DFT results

Crystal; Symmetry; Case; Method; Remark; Specific surface energy [J m⁻²]; measured
Hf2NbN3 (001); Cmcm; 4.5 Å thin film; LDA; doubtful: it includes the strain energy of another functional's geometry; 1.88; -
Cd2Zn2Se3Te (010); Cm; 6.3 Å thin film; r²SCAN; doubtful: it includes the strain energy of another functional's geometry; 0.29; -
theta-Al2O3 (100); C2/m; 17.2 Å thin film; rigid-ion Morse (force field); -; 1.73; Al2O3 (phase not stated): mean surface energy 0.905 J/m² (polycrystal)
CaMg2Bi2 (0001); P-3m1; 22.8 Å thin film; WC; doubtful: it includes the strain energy of another functional's geometry; 0.55; -
Ga2AsP (010); Cm; 11.7 Å thin film; PBE+D3(BJ); doubtful: it includes the strain energy of another functional's geometry; 0.83; -
β-cristobalite SiO2 (110); I-42d; 5.3 Å thin film; PBE+D3(BJ); doubtful: it includes the strain energy of another functional's geometry; 1.35; SiO2 (phase not stated): mean surface energy 0.287 J/m² (surface free energy in vacuo)
tetragonal WSi2; I4/mmm; (110) surface, 9.1 Å film; GGA-PBEsol; -; 2.53; -
PtTe (11-20); R-3m; 4.0 Å thin film; WC; doubtful: it includes the strain energy of another functional's geometry; 0.98; -
Pb4TeSSe2 (100); I4/mmm; 6.2 Å thin film; r²SCAN+rVV10; doubtful: it includes the strain energy of another functional's geometry; 0.28; -
orthorhombic Ta3N5 (001); -; 10.3 Å thin film; PET-OMat-S (machine-learned potential); -; 1.62; -
LaLuO3 (11-20); P3m1; 5.6 Å thin film; GGA-PBE; -; 1.09; -
Al2NP (11-20); R3m; 5.2 Å thin film; rSCAN; doubtful: it includes the strain energy of another functional's geometry; 0.87; -
FeCo2Si6; P-3m1; (10-10) surface, 13.0 Å film; GGA-PBEsol; doubtful; 2.13; -
Cd2STe; P3m1; (11-20) surface, 6.5 Å film; GGA-PBE; doubtful: it includes the strain energy of another functional's geometry; 0.18; -
Ti2HgSn (110); Pmmm; 7.3 Å thin film; PET-OMat-S (machine-learned potential); -; 0.95; -
W2MoSi6 (001); C222; 13.3 Å thin film; GGA-PBE; -; 1.99; -
HfTiO4; C2; (100) surface, 9.7 Å film; GGA-PBEsol; -; 1.04; -
PdNiSi2 (100); Pmn21; 5.1 Å thin film; GGA-PBEsol; doubtful: it includes the strain energy of another functional's geometry; 1.64; -
Li2SnF6 (10-10); P-31m; 8.7 Å thin film; GGA-PBE; -; 0.24; -
beta-ZrSi (110); -; 13.9 Å thin film; PET-OMAD-S (machine-learned potential); -; 2.37; -
Ge2Sb2Te5 (010); Cm; 6.0 Å thin film; GGA-PBEsol; -; 0.16; -
Ga2AlSb3 (11-20); P3m1; 8.8 Å thin film; GGA-PBE; -; 0.47; -
AlSb; F-43m; (110) surface, 8.8 Å film; r²SCAN; -; 0.65; -
Ni3Al4 (001); C2/m; 4.5 Å thin film; vdW-DF2; doubtful: it includes the strain energy of another functional's geometry; 1.15; -